{"formula": "tetragonal Cu2MoSe4", "sg": "I-42m", "xc": "r²SCAN+rVV10", "formation enthalpy [eV per atom]": -0.4}
{"formula": "Ca3Si2O7", "sg": "Ima2", "experiment": "Ca3Si2O7 (P21/c): formation enthalpy = -3928 kJ/mol (298 K)", "xc": "r²SCAN", "formation enthalpy [eV per atom]": -3.3}
{"formula": "orthorhombic VCoP", "sg": "Pnma", "xc": "r²SCAN", "formation enthalpy [eV per atom]": -0.8}
{"formula": "cubic tin disulfide (SnS2)", "sg": "Fd-3m", "experiment": "SnS2 (P-3m1): formation enthalpy = -153.5 kJ/mol (298 K)", "xc": "r²SCAN+rVV10", "formation enthalpy [eV per atom]": -0.5}